Q: What does HISS give for O vacancy with added N near the amorphous HfO₂/amorphous In₂O₃ interface (5.4 Å deep in a-HfO₂, measured from interface 1) (remark: one site in one model; a nearby site is lower; a lower state of another sort isn't counted; a lower structure may be missing; the passivant doesn't stay bonded at the defect; includes a wider rearrangement of the stack; an unsure charge correction; not checked against measurements)?
A: The ΔE of the passivation reaction with N₂ molecules as reference, E_F = midgap of a-In₂O₃ (ΔE < 0 exothermic) is -0.20 eV and the passivation reaction energy at the midgap Fermi level of amorphous In₂O₃, NH₃ consumed and 3/2 H₂ formed (negative if exothermic) is 1.02 eV.